[DFT-r2SCAN] La2Sb in I4/mmm, #139, arsenic-on-antimony substitution, sublattice concentration 1/10: energy of substitution = -0.2 eV
[PBE+D3(BJ)] orthorhombic LaLuO3, (100) face, 6.0 Å slab: electron affinity (EA) = 2.2 eV